r2SCAN+U predicts that BiCu2F8 (I222) has a nearest neighbours (Cu–F) of 1.89 Å and a nearest neighbours (Bi–F) of 2.22 Å.
DFT-r2SCAN predicts that La3Co2In3 (C2/m) has a nearest neighbours (La–Co) of 2.56 Å, a nearest neighbours (Co–In) of 2.63 Å, a nearest neighbours (In–In) of 3.34 Å and a nearest neighbours (La–In) of 3.34 Å.
r2SCAN+U+rVV10 predicts that LiFe2I6 (C2/c) has a nearest neighbours (Fe–I) of 2.57 Å and a nearest neighbours (Li–I) of 2.72 Å.
DFT-r2SCAN predicts that Ni4Pt (I4/m) has a nearest neighbours (Ni–Ni) of 2.47 Å and a nearest neighbours (Ni–Pt) of 2.55 Å.